TaNb3As2Bi2 (space group Pmm2), +4.5% uniaxial strain along [001] by WC => calculated band gap Eg 0.00 eV
Ag2PbGeTe4 (space group Ama2), -2.4% biaxial strain in the (001) plane by TPSS => calculated band gap Eg 0.36 eV